* cubic zinc iridium selenide (ZnIr2Se4) (space group Fd-3m): r2SCAN meta-GGA Zn 3d orbital occupancy per atom 10, VBM-referenced center of mass of the occupied Zn 3d partial DOS -7.32 eV, Ir 5d orbital occupancy per atom 7.7, VBM-referenced center of mass of the occupied Ir 5d partial DOS -2.57 eV, Se 4p orbital occupancy per atom 4.5, VBM-referenced center of mass of the occupied Se 4p partial DOS -3.86 eV
* triclinic C34H28Cl4Cu2N2O8 (space group P-1): r2SCAN+rVV10 C 2p orbital occupancy per atom 2.7, VBM-referenced center of mass of the occupied C 2p partial DOS -5.33 eV, O 2p orbital occupancy per atom 4.7, VBM-referenced center of mass of the occupied O 2p partial DOS -4.32 eV, Cl 3p orbital occupancy per atom 5.0, VBM-referenced center of mass of the occupied Cl 3p partial DOS -3.73 eV
* monoclinic C14H9BrN2O2 (space group P2_1): r2SCAN+rVV10 C 2p orbital occupancy per atom 2.7, VBM-referenced center of mass of the occupied C 2p partial DOS -4.88 eV, H 1s orbital occupancy per atom 0.7, VBM-referenced center of mass of the occupied H 1s partial DOS -5.87 eV, O 2p orbital occupancy per atom 4.4, VBM-referenced center of mass of the occupied O 2p partial DOS -5.37 eV
* orthorhombic UTl2Se2S2 (space group Immm): r2SCAN+rVV10 Tl 6s orbital occupancy per atom 1.8, VBM-referenced center of mass of the occupied Tl 6s partial DOS -4.36 eV, Tl 6p orbital occupancy per atom 1.0, U 6d orbital occupancy per atom 2.9, U 5f orbital occupancy per atom 2.8, VBM-referenced center of mass of the occupied U 5f partial DOS -1.59 eV
* tetragonal intermetallic YCu2Al9 (space group I4_1/amd): r2SCAN meta-GGA Y 4d orbital occupancy per atom 2.1, E_F-referenced center of mass of the occupied Y 4d partial DOS -2.53 eV, Cu 3d orbital occupancy per atom 9.7, E_F-referenced center of mass of the occupied Cu 3d partial DOS -4.39 eV, Al 3p orbital occupancy per atom 2.2, E_F-referenced center of mass of the occupied Al 3p partial DOS -4.40 eV
* rhombohedral cerium protactinium uranium nitride (Ce4Pa3UN8) (space group R-3m): r2SCAN meta-GGA N 2p orbital occupancy per atom 3.8, E_F-referenced center of mass of the occupied N 2p partial DOS -3.82 eV
* orthorhombic Ca6SbSe4 (space group Cmcm): r2SCAN+rVV10 Sb 5s orbital occupancy per atom 1.8, E_F-referenced center of mass of the occupied Sb 5s partial DOS -9.40 eV, Sb 5p orbital occupancy per atom 5.0, E_F-referenced center of mass of the occupied Sb 5p partial DOS -2.48 eV, Se 4p orbital occupancy per atom 5.4, E_F-referenced center of mass of the occupied Se 4p partial DOS -4.26 eV
* tetragonal intermetallic Ca4PdPt (space group P4/mmm): r2SCAN meta-GGA Pd 4d orbital occupancy per atom 9.7, E_F-referenced center of mass of the occupied Pd 4d partial DOS -3.00 eV, Pt 5d orbital occupancy per atom 9.6, E_F-referenced center of mass of the occupied Pt 5d partial DOS -3.11 eV
* KBiMgF6 (space group P-31c): r2SCAN meta-GGA F 2p orbital occupancy per atom 5.7, VBM-referenced center of mass of the occupied F 2p partial DOS -2.50 eV
* trigonal InTi3CN (space group P-3m1): r2SCAN meta-GGA Ti 3d orbital occupancy per atom 2.7, E_F-referenced center of mass of the occupied Ti 3d partial DOS -2.85 eV, In 5s orbital occupancy per atom 1.1, E_F-referenced center of mass of the occupied In 5s partial DOS -5.79 eV, In 5p orbital occupancy per atom 2.3, E_F-referenced center of mass of the occupied In 5p partial DOS -3.14 eV
* cubic intermetallic Fe2Pt (space group Fd-3m): r2SCAN meta-GGA Fe 3d orbital occupancy per atom 6.7, E_F-referenced center of mass of the occupied Fe 3d partial DOS -2.74 eV, Pt 5d orbital occupancy per atom 9.0, E_F-referenced center of mass of the occupied Pt 5d partial DOS -3.53 eV
* tetragonal intermetallic ScMg14Zr (space group P4/mmm): r2SCAN meta-GGA Sc 3d orbital occupancy per atom 2.4, E_F-referenced center of mass of the occupied Sc 3d partial DOS -0.93 eV, Zr 4d orbital occupancy per atom 4.1, E_F-referenced center of mass of the occupied Zr 4d partial DOS -1.14 eV
* monoclinic intermetallic Zr2Pd2Ga3 (space group C2/m): r2SCAN meta-GGA Ga 4p orbital occupancy per atom 2.4, E_F-referenced center of mass of the occupied Ga 4p partial DOS -3.35 eV
* orthorhombic lithium cadmium niobium oxide (LiCdNbO4) (space group Cmcm): r2SCAN meta-GGA Cd 4d orbital occupancy per atom 9.9, VBM-referenced center of mass of the occupied Cd 4d partial DOS -5.98 eV, Nb 4d orbital occupancy per atom 2.7, VBM-referenced center of mass of the occupied Nb 4d partial DOS -2.99 eV, O 2p orbital occupancy per atom 5.0, VBM-referenced center of mass of the occupied O 2p partial DOS -1.92 eV
* CuMn5S8 (space group F-43m): r2SCAN meta-GGA Cu 3d orbital occupancy per atom 9.6, E_F-referenced center of mass of the occupied Cu 3d partial DOS -2.57 eV, Mn 3d orbital occupancy per atom 5.3, E_F-referenced center of mass of the occupied Mn 3d partial DOS -3.44 eV, S 3p orbital occupancy per atom 4.8, E_F-referenced center of mass of the occupied S 3p partial DOS -3.73 eV
* monoclinic manganese zirconium telluride (Mn2ZrTe4) (space group C2/m): r2SCAN+rVV10 Te 5p orbital occupancy per atom 4.6, E_F-referenced center of mass of the occupied Te 5p partial DOS -2.94 eV
* rhombohedral intermetallic RhPd2Pt2 (space group R-3m): r2SCAN meta-GGA Rh 4d orbital occupancy per atom 8.1, E_F-referenced center of mass of the occupied Rh 4d partial DOS -2.81 eV, Pd 4d orbital occupancy per atom 9.3, E_F-referenced center of mass of the occupied Pd 4d partial DOS -2.55 eV, Pt 5d orbital occupancy per atom 8.9, E_F-referenced center of mass of the occupied Pt 5d partial DOS -3.49 eV
* monoclinic barium bismuth zinc fluoride (BaBiZnF7) (space group P2_1/c): r2SCAN meta-GGA Ba 5p orbital occupancy per atom 6.0, VBM-referenced center of mass of the occupied Ba 5p partial DOS -9.40 eV, Bi 6s orbital occupancy per atom 1.9, VBM-referenced center of mass of the occupied Bi 6s partial DOS -6.94 eV, Bi 6p orbital occupancy per atom 1.0, VBM-referenced center of mass of the occupied Bi 6p partial DOS -3.81 eV
* tetragonal intermetallic Ba3In2 (space group I4/mmm): r2SCAN meta-GGA Ba 5p orbital occupancy per atom 6.0, E_F-referenced center of mass of the occupied Ba 5p partial DOS -14.41 eV, In 5s orbital occupancy per atom 1.7, E_F-referenced center of mass of the occupied In 5s partial DOS -5.07 eV, In 5p orbital occupancy per atom 2.8, E_F-referenced center of mass of the occupied In 5p partial DOS -1.09 eV
* tetragonal intermetallic Ba2Pd3AuIn4 (space group P-4m2): r2SCAN meta-GGA Ba 5p orbital occupancy per atom 6.0, E_F-referenced center of mass of the occupied Ba 5p partial DOS -13.71 eV, Pd 4d orbital occupancy per atom 9.4, E_F-referenced center of mass of the occupied Pd 4d partial DOS -2.88 eV, Au 5d orbital occupancy per atom 9.7, E_F-referenced center of mass of the occupied Au 5d partial DOS -4.84 eV
* monoclinic yttrium nickel germanide (Y2Ni3Ge2) (space group C2/m): r2SCAN meta-GGA Ge 4p orbital occupancy per atom 3.2, E_F-referenced center of mass of the occupied Ge 4p partial DOS -3.24 eV
* La3Cu9In2 (space group Immm): r2SCAN meta-GGA In 5s orbital occupancy per atom 1.3, E_F-referenced center of mass of the occupied In 5s partial DOS -5.97 eV, In 5p orbital occupancy per atom 2.5, E_F-referenced center of mass of the occupied In 5p partial DOS -2.98 eV
* hexagonal InZr4SbN2 (space group P-6m2): r2SCAN meta-GGA Sb 5s orbital occupancy per atom 1.5, E_F-referenced center of mass of the occupied Sb 5s partial DOS -10.14 eV, Sb 5p orbital occupancy per atom 3.5, E_F-referenced center of mass of the occupied Sb 5p partial DOS -3.55 eV, N 2p orbital occupancy per atom 4.0, E_F-referenced center of mass of the occupied N 2p partial DOS -5.41 eV
* rhombohedral Tl2KAsI6 (space group R3): r2SCAN+rVV10 K 3p orbital occupancy per atom 6.0, VBM-referenced center of mass of the occupied K 3p partial DOS -13.13 eV, Tl 6s orbital occupancy per atom 2.0, VBM-referenced center of mass of the occupied Tl 6s partial DOS -3.96 eV, Tl 6p orbital occupancy per atom 0.9, As 4s orbital occupancy per atom 2.0
* monoclinic C24H18Cu2I2N4O3 (space group C2): r2SCAN+rVV10 C 2p orbital occupancy per atom 2.6, VBM-referenced center of mass of the occupied C 2p partial DOS -5.84 eV, O 2p orbital occupancy per atom 4.5, VBM-referenced center of mass of the occupied O 2p partial DOS -4.41 eV, I 5p orbital occupancy per atom 5.5, VBM-referenced center of mass of the occupied I 5p partial DOS -3.06 eV
* hexagonal scandium molybdenum phosphide (ScMo13P9) (space group P-6m2): r2SCAN meta-GGA Sc 3d orbital occupancy per atom 1.8, E_F-referenced center of mass of the occupied Sc 3d partial DOS -2.80 eV, Mo 4d orbital occupancy per atom 5.4, E_F-referenced center of mass of the occupied Mo 4d partial DOS -3.14 eV, P 3p orbital occupancy per atom 3.4, E_F-referenced center of mass of the occupied P 3p partial DOS -5.20 eV
* triclinic potassium lead oxide (K4PbO4) (space group P-1): r2SCAN meta-GGA K 3p orbital occupancy per atom 6.0, VBM-referenced center of mass of the occupied K 3p partial DOS -12.02 eV, Pb 6s orbital occupancy per atom 1.2, VBM-referenced center of mass of the occupied Pb 6s partial DOS -6.79 eV, Pb 6p orbital occupancy per atom 1.1, VBM-referenced center of mass of the occupied Pb 6p partial DOS -1.79 eV
* triclinic indium chromium fluoride (In2Cr3F8) (space group P-1): r2SCAN+U+rVV10 F 2p orbital occupancy per atom 5.6, VBM-referenced center of mass of the occupied F 2p partial DOS -6.14 eV
* Ba2Ag4Ga3Al (space group P-4m2): r2SCAN meta-GGA Ba 5p orbital occupancy per atom 6.0, E_F-referenced center of mass of the occupied Ba 5p partial DOS -13.54 eV, Ag 4d orbital occupancy per atom 9.8, E_F-referenced center of mass of the occupied Ag 4d partial DOS -5.15 eV, Ga 4s orbital occupancy per atom 1.5, E_F-referenced center of mass of the occupied Ga 4s partial DOS -6.04 eV
* trigonal rubidium mercury scandium chloride (RbHgScCl6) (space group P-31c): r2SCAN+rVV10 Rb 4p orbital occupancy per atom 6.0, VBM-referenced center of mass of the occupied Rb 4p partial DOS -8.52 eV, Hg 5d orbital occupancy per atom 10, VBM-referenced center of mass of the occupied Hg 5d partial DOS -4.94 eV, Sc 3d orbital occupancy per atom 1.5, Cl 3p orbital occupancy per atom 5.6
* KTl5Br6 (space group C2/m): r2SCAN+rVV10 K 3p orbital occupancy per atom 6.0, VBM-referenced center of mass of the occupied K 3p partial DOS -12.68 eV, Tl 6s orbital occupancy per atom 1.9, VBM-referenced center of mass of the occupied Tl 6s partial DOS -3.76 eV, Tl 6p orbital occupancy per atom 0.8, Br 4p orbital occupancy per atom 5.4
* orthorhombic yttrium gallium selenide (Y2GaSe) (space group Cmcm): r2SCAN meta-GGA Se 4p orbital occupancy per atom 4.6, E_F-referenced center of mass of the occupied Se 4p partial DOS -4.82 eV